First-principles data

Compound	Space group	Functional	Remark	Result
Ba₈Bi₄O₁₇	No. 1	r2SCAN + SOC	The undoped crystal's own electrons and holes change the coefficient by 10 μV/K or more up to 10¹⁸ per cm³ at 900 K, and the second set's often at heavier doping and lower temperature too. Those values hang on the gap, and on giving electrons and holes the same relaxation time. r2SCAN usually makes a gap too narrow. HSE06 gives these bands a gap of 1.60 eV	intrinsic S(600 K) along the σ_max axis -202 μV/K; intrinsic S(900 K) along the σ_max axis -150 μV/K; intrinsic S at T = 600 K along the principal axis with the second-largest σ -106 μV/K; intrinsic S at T = 900 K along the principal axis with the second-largest σ -95 μV/K; Seebeck coefficient S of the undoped material at 600 K along the principal axis of lowest conductivity 624 μV/K; Seebeck coefficient S of the undoped material at 900 K along the principal axis of lowest conductivity 117 μV/K
Mg₃Ta₆O₁₁	No. 164	HSE06 + SOC	-	Seebeck tensor component Saa at 600 K without doping -7 μV/K; Seebeck tensor component Saa at 900 K without doping -54 μV/K; thermoelectric power of the undoped crystal parallel to the c axis at 600 K -696 μV/K; thermoelectric power of the undoped crystal parallel to the c axis at 900 K -556 μV/K
SrY2GeN4	Cmcm	r2SCAN + SOC	-	undoped Seebeck coefficient at 900 K -502 μV/K
WMoSeS₃	No. 156	HSE06 + SOC	-	Seebeck tensor component Saa at 600 K without doping -224 μV/K; Seebeck tensor component Saa at 900 K without doping -151 μV/K
AgCd₂AlTe₄	No. 121	HSE06 + SOC	-	Seebeck tensor component Saa at 900 K without doping -595 μV/K; thermoelectric power of the undoped crystal parallel to the c axis at 900 K -565 μV/K
SC16 copper(I) chloride	-	r2SCAN + SOC	The undoped crystal's own electrons and holes change the coefficient by 10 μV/K or more up to 10¹⁸ per cm³ at 600 K and up to 10¹⁹ at 900 K, and the second set's often at heavier doping and lower temperature too. Those values, of which some even have their sign reversed, hang on the gap, and on giving electrons and holes the same relaxation time. r2SCAN usually makes a gap too narrow. HSE06 gives these bands a gap of 2.13 eV	undoped Seebeck coefficient at 600 K -590 μV/K; undoped Seebeck coefficient at 900 K -401 μV/K
LiYbSb	Pnma	r2SCAN + SOC	The undoped crystal's own electrons and holes change the coefficient by 10 μV/K or more up to 10²¹ per cm³ at 300 K, up to 10²¹ at 600 K and up to 10²¹ at 900 K, and the second set's often at heavier doping and lower temperature too. Those values, of which some even have their sign reversed, hang on the overlap, and on giving electrons and holes the same relaxation time. r2SCAN can close a real gap; The holes are so heavy that they may hop rather than move in bands, which the calculation assumes	Seebeck tensor component Saa at room temperature without doping -66 μV/K; Seebeck tensor component Saa at 600 K without doping -79 μV/K; Seebeck tensor component Saa at 900 K without doping -79 μV/K; thermopower S (undoped, b direction, 300 K) -88 μV/K; thermopower S (undoped, b direction, 600 K) -81 μV/K; thermopower S (undoped, b direction, 900 K) -73 μV/K
Sr₂ZnZrS₅	No. 36	HSE06 + SOC	-	undoped Seebeck coefficient at 900 K -451 μV/K
TiS3	P21/m	HSE06 + SOC	-	intrinsic S(600 K) along the σ_max axis -385 μV/K; intrinsic S(900 K) along the σ_max axis -202 μV/K; intrinsic S at T = 600 K along the principal axis with the second-largest σ 693 μV/K; intrinsic S at T = 900 K along the principal axis with the second-largest σ 478 μV/K; Seebeck coefficient S of the undoped material at 600 K along the principal axis of lowest conductivity -781 μV/K; Seebeck coefficient S of the undoped material at 900 K along the principal axis of lowest conductivity -470 μV/K
Zn2Sn2Sb3As	C2	HSE06 + SOC	-	undoped Seebeck coefficient at room temperature -377 μV/K; undoped Seebeck coefficient at 600 K -198 μV/K; undoped Seebeck coefficient at 900 K -137 μV/K
Ba2Ag2HfSe5	C2/m	r2SCAN + SOC	The undoped crystal's own electrons and holes change the coefficient by 10 μV/K or more up to 10¹⁸ per cm³ at 600 K and up to 10¹⁹ at 900 K, and the second set's often at heavier doping and lower temperature too. Those values, of which some even have their sign reversed, hang on the gap, and on giving electrons and holes the same relaxation time. r2SCAN usually makes a gap too narrow. HSE06 gives these bands a gap of 0.85 eV	Seebeck coefficient S of the undoped material at room temperature along the principal axis of lowest conductivity -99 μV/K; Seebeck coefficient S of the undoped material at 600 K along the principal axis of lowest conductivity -77 μV/K; Seebeck coefficient S of the undoped material at 900 K along the principal axis of lowest conductivity -53 μV/K
Ag₆SeSF₂	No. 1	r2SCAN + SOC	The undoped crystal's own electrons and holes change the coefficient by 10 μV/K or more up to 10¹⁸ per cm³ at 600 K and up to 10¹⁹ at 900 K, and the second set's often at heavier doping and lower temperature too. Those values, of which some even have their sign reversed, hang on the gap, and on giving electrons and holes the same relaxation time. r2SCAN usually makes a gap too narrow. HSE06 gives these bands a gap of 1.28 eV	undoped Seebeck coefficient at 600 K -227 μV/K; undoped Seebeck coefficient at 900 K -198 μV/K